Simulation summary

Calculations on substitutionally In-doped Zn₂SnO₄ (P₄₁₂₂) (6.25% of Zn sites, 1.5×10²¹ cm⁻³) (neutral dopant in a periodic supercell, site coordinated by 6 O, undoped r2SCAN lattice parameters, site symmetry 2, without SOC) with DFT (r2SCAN) (remark: the same calculation in HSE06 missed its lab check; another form is close in energy, and other methods may prefer it) yield a Fermi level above the valence band edge of 3.333 eV, a rise of the absorption edge of 1.321 eV, an optical effective mass of the electrons of 0.470 m_e and a unscreened plasma energy of 2.13 eV.

Calculations on tantalum-doped R3m InGaZnO₄ with a dopant concentration of 1.4×10²¹ cm⁻³ (11.1% of the gallium sites) (crystalline, separate Ga and Zn layers, periodic dopants (q = 0, site sym. m), undoped r2SCAN cell, w/o SOC) with HSE06 on r2SCAN geometries (remark: this method missed its lab check; another form is close in energy, and other methods may prefer it) yield a Fermi level above the valence band edge of 4.772 eV, a rise of the absorption edge of 1.784 eV, an optical effective mass of the electrons of 0.608 m_e and a unscreened plasma energy of 2.49 eV.

With HSE06 on r2SCAN geometries, we obtain for yttrium-doped R3m InGaZnO₄ with a dopant concentration of 1.4×10²¹ cm⁻³ (11.1% of the zinc sites) (crystal with separate Ga and Zn layers, neutral dopants in a periodic supercell, undoped r2SCAN lattice parameters, without SOC) (remark: this method missed its lab check) a Fermi level above the valence band edge of 4.376 eV, a rise of the absorption edge of 1.394 eV, an optical effective mass of the electrons of 0.446 m_e and a unscreened plasma energy of 2.05 eV.

Calculations on Br-doped ZnSe (F-43m, 6.25% of Se sites substituted, 1.4×10²¹ cm⁻³) (periodic charge-neutral doping, pristine r2SCAN lattice constants, SOC not included) with DFT (r2SCAN) (remark: the same calculation in HSE06 missed its lab check; the sampled k-points may miss some valleys) yield a Fermi level above the valence band edge of 3.194 eV, a rise of the absorption edge of 1.470 eV, an optical effective mass of the electrons of 0.415 m_e and a unscreened plasma energy of 2.14 eV.

Calculations on CdTe (F-43m) with I on 6.25% of the Te sites (9.0×10²⁰ cm⁻³) (periodic array of neutral dopants, at the undoped r2SCAN+rVV10 lattice, no spin-orbit coupling) with TASK on r2SCAN geometries (remark: the same calculation in HSE06 missed its lab check; the sampled k-points may miss some valleys) yield a Fermi level above the valence band edge of 2.992 eV, a rise of the absorption edge of 1.133 eV, an optical effective mass of the electrons of 0.427 m_e and a unscreened plasma energy of 1.71 eV.

Calculations on F-43m CdTe containing 9.0×10²⁰ cm⁻³ of Br_Te defects (6.25% of Te sites) (periodically repeated neutral impurity, at the pure host's r2SCAN+rVV10 lattice constants, SOC not included) with HSE06 on r2SCAN geometries (remark: this method missed its lab check; the Fermi level is uncertain; the sampled k-points may miss some valleys) yield a Fermi level above the valence band edge of 2.611 eV and a rise of the absorption edge of 1.206 eV.

Calculations on Si-doped BP (F-43m, 6.25% of B sites substituted, 2.7×10²¹ cm⁻³) (periodic charge-neutral doping, pristine r2SCAN lattice constants, SOC not included) with DFT (r2SCAN) (remark: the same calculation in HSE06 missed its lab check; the Fermi level is uncertain) yield a Fermi level above the valence band edge of 1.764 eV.

With TASK on r2SCAN geometries, we obtain for substitutionally Sb-doped Zn₂SnO₄ (P₄₁₂₂) (25% of Sn sites, 3.1×10²¹ cm⁻³) (periodic charge-neutral doping, pristine r2SCAN lattice constants, SOC not included) (remark: the same calculation in HSE06 missed its lab check) a Fermi level above the valence band edge of 4.155 eV, a rise of the absorption edge of 1.260 eV, an optical effective mass of the electrons of 0.673 m_e and a unscreened plasma energy of 2.51 eV.